Simulation summary

Al5 Mo1 Ni1 Ti1 (P2)
functional: r2SCAN meta-GGA
density of states within about 0.2 eV of the Fermi energy: 0.594 states/eV per atom